DFT results

| Crystal | Symmetry | Theory | Energy of the lowest competing structure from a structure search relative to this crystal (both relaxed with an MLIP only) [meV atom⁻¹] |
|---|---|---|---|
| As3O3Br3 | P-31m | a learned potential | -72 |
| CsCoO2 | C2/c | a learned potential | -65 |
| KAlH4 (potassium aluminum hydride) | I41/a | a learned potential | -3 |